Simulation summary

| compound | symmetry | case | method | remark | result |
|---|---|---|---|---|---|
| clean Rh(111) surface after uptake of 4.0 Br atoms/nm² | - | 0.75 nm² cell | RPBE//r2SCAN+rVV10 | r2SCAN+rVV10 missed its lab check on level shifts; r2SCAN+rVV10's magnetism here may be an artefact | surface work function 4.57 eV; work-function difference, modified minus unmodified surface -0.42 eV |
| Ni-Al compound Ni2Al3 | P-3m1 | freestanding [0001]-oriented nanowire, 0.84 nm in diameter,, 20 atoms per repeat, as Al12Ni8 | r2SCAN | this method missed its lab check on elements' work functions | Φ 4.54 eV |
| Os | P63/mmc | free-standing 0.65 nm thick (0001) film, 3 atomic layers, with 7.7 Cl atoms/nm² adsorbed in an ordered layer on the top face | RPBE on rescaled r2SCAN geometries | this method missed its lab check on elements' work functions | electron work function W, mean of the top and bottom sides 5.19 eV |
| initially bare Ir(100), after adsorbing 10.2 Br per nm² | - | 1.18 nm² cell | rev-vdW-DF2//r2SCAN+rVV10 | r2SCAN+rVV10 missed its lab check on level shifts | surface work function 5.31 eV; work-function difference, modified minus unmodified surface -0.50 eV |
| CN* on Al/Ru-terminated RuAl(110) | - | 1.01 nm² cell | rev-vdW-DF2 | at best metastable in rev-vdW-DF2; a forced packing, past saturation | work function of the adsorbate-covered surface at 13.8 per nm² 8.75 eV; average Bader charge per adsorbate at a coverage of 13.8 nm⁻² -0.58 e |
| Ru-Al compound Ru2Al3 | I4/mmm | freestanding [110]-oriented nanowire, 0.77 nm in diameter,, 15 atoms per repeat, as Al9Ru6 | RPBE on rescaled r2SCAN geometries | this method missed its lab check on elements' work functions | Φ 4.10 eV |
| tantalum arsenide (TaAs) | I4_1md | freestanding [110]-oriented nanowire, 1.62 nm in diameter,, 58 atoms per repeat, as Ta29As29 | r2SCAN | this method missed its lab check on elements' work functions; partly reconstructed from the ideal cut; a lower structure may have been missed | Φ 4.53 eV |
| tantalum silicide (TaSi2) | P6_222 | freestanding [0001]-oriented nanowire, 0.87 nm in diameter,, 27 atoms per repeat, as Ta9Si18 | PBEsol on rescaled r2SCAN geometries | this method missed its lab check on elements' work functions; partly reconstructed from the ideal cut | Φ 4.38 eV |
| titanium silicide (TiSi2) | Fddd | unsupported (111) film with a thickness of 0.87 nm, made, with a the shortest axis and c the longest, 14 atomic layers, both faces Si-terminated and cut 0.28 Å above the next Si layer, with 4.4 N atoms/nm² adsorbed in an ordered layer on the top face | RPBE on rescaled r2SCAN geometries | this method missed its lab check on elements' work functions | electron work function W, mean of the top and bottom sides 4.74 eV |
| Pt | Fm-3m | unsupported (111) film with a thickness of 0.68 nm, made, 3 atomic layers, with 7.5 N atoms/nm² adsorbed in an ordered layer on the top face | PBEsol | this method missed its lab check on elements' work functions; the adsorbed layer is unstable against desorbing as molecules | electron work function W, mean of the top and bottom sides 6.12 eV |
| Ti | P63/mmc | free-standing 0.44 nm diameter [0001] nanowire, 4 atoms per repeat | PBEsol on rescaled r2SCAN geometries | this method missed its lab check on elements' work functions | Φ 3.61 eV |
| Al-Sc compound Al3Sc | Pm-3m | unsupported (110) film with a thickness of 1.3 nm, made, 9 atomic layers, both faces Al-terminated, with 4.2 F atoms/nm² adsorbed in an ordered layer on the top face | r2SCAN | this method missed its lab check on elements' work functions | electron work function W, mean of the top and bottom sides 4.05 eV |
| Pd-Al compound Pd2Al3 | P-3m1 | unsupported (11-20) film with a thickness of 0.84 nm, made, 4 atomic layers | r2SCAN | this method missed its lab check on elements' work functions | Φ 4.74 eV |
| Au | Fm-3m | unsupported (111) film with a thickness of 0.71 nm, made, 3 atomic layers, with 6.8 H atoms/nm² adsorbed in an ordered layer on the top face | RPBE on rescaled r2SCAN geometries | this method missed its lab check on elements' work functions | electron work function W, mean of the top and bottom sides 4.97 eV |
| Cu-Al compound Cu2Al3 | P-3m1 | freestanding [10-10]-oriented nanowire, 0.74 nm in diameter,, 21 atoms per repeat, as Al13Cu8 | r2SCAN | this method missed its lab check on elements' work functions; partly reconstructed from the ideal cut | Φ 4.29 eV |
| cobalt silicide (CoSi) | P2_13 | unsupported (110) film with a thickness of 0.62 nm, made, 12 atomic layers, both faces Si-terminated and cut 0.58 Å above the next Co/Si layer, with 3.7 H atoms/nm² adsorbed in an ordered layer on the top face | r2SCAN | this method missed its lab check on elements' work functions; magnetic here, unlike the bulk, perhaps spuriously | electron work function W, mean of the top and bottom sides 5.02 eV |
| nickel silicide (NiSi) | Pnma | unsupported (001) film with a thickness of 1.11 nm, made, 16 atomic layers, both faces Si-terminated and cut 0.59 Å above the next Ni layer, with 5.9 Cl atoms/nm² adsorbed in an ordered layer on the top face | r2SCAN | this method missed its lab check on elements' work functions | electron work function W, mean of the top and bottom sides 4.82 eV |
| clean Cu(100) surface after uptake of 7.9 F atoms/nm² | - | 1.01 nm² cell | r2SCAN+rVV10 | this method missed its lab check on level shifts | surface work function 6.81 eV; work-function difference, modified minus unmodified surface 2.21 eV |
| clean Mo(100) surface after uptake of 15.2 Br atoms/nm² | - | 0.79 nm² cell | r2SCAN+rVV10 | a rebuilt layer, which a real surface needn't reach; r2SCAN+rVV10's magnetism here may be an artefact; this method missed its lab check on level shifts | surface work function 5.87 eV; work-function difference, modified minus unmodified surface 1.71 eV |
| an adlayer of Cp on Al-terminated NiAl(100) | - | 1.49 nm² cell | rev-vdW-DF2 | - | work function of the adsorbate-covered surface at 4.7 per nm² 3.83 eV; average Bader charge per adsorbate at a coverage of 4.7 nm⁻² -1.12 e |
| O-substituted NbN(100) (5.2 N per nm² replaced, starting from the bare surface) | - | 0.78 nm² cell | rev-vdW-DF2//r2SCAN+rVV10 | the slab may be too thin | surface work function 4.80 eV; work-function difference, modified minus unmodified surface 1.24 eV |
| adsorbed chlorine atoms on the Al-terminated D0₂₃-ZrAl3(110) surface | - | 1.47 nm² cell | rev-vdW-DF2 | - | work function of the adsorbate-covered surface at 5.4 per nm² 4.74 eV; average Bader charge per adsorbate at a coverage of 5.4 nm⁻² -0.86 e; work function of the adsorbate-covered surface at 6.8 per nm² 5.14 eV; average Bader charge per adsorbate at a coverage of 6.8 nm⁻² -0.84 e; work function of the adsorbate-covered surface at 8.2 per nm² 5.13 eV; average Bader charge per adsorbate at a coverage of 8.2 nm⁻² -0.83 e |
| Pt-Al compound PtAl2 | Fm-3m | freestanding [110]-oriented nanowire, 0.46 nm in diameter,, 4 atoms per repeat, as Al3Pt | r2SCAN | this method missed its lab check on elements' work functions | Φ 4.20 eV |
| osmium silicide (OsSi) | Pm-3m | unsupported (100) film with a thickness of 1.03 nm, made, 7 atomic layers, both faces Si-terminated | RPBE on rescaled r2SCAN geometries | this method missed its lab check on elements' work functions | Φ 5.01 eV |
| hafnium nitride (HfN) | Fm-3m | unsupported (111) film with a thickness of 1.69 nm, made, 13 atomic layers, both faces Hf-terminated | RPBE on rescaled r2SCAN geometries | this method missed its lab check on elements' work functions | Φ 4.34 eV |
| Re | P6_3/mmc | freestanding [0001]-oriented nanowire, 0.65 nm in diameter,, 10 atoms per repeat | r2SCAN | this method missed its lab check on elements' work functions | Φ 4.30 eV |